Computed values

We ran r2SCAN+rVV10 on Pnma NiSi(001) on P21/c MoO2(10-1) and found that its work of interfacial separation is 2.37 J m⁻², its shortest interatomic distance across the interface is 1.66 Å and its contact potential is -0.207 eV.